| crystal | space group | functional | cell volume per atom [Å^3/atom] |
|---|---|---|---|
| Ba2Cu2MnO2Se2 | I4/mmm | DFT-PBEsol | 17.9 |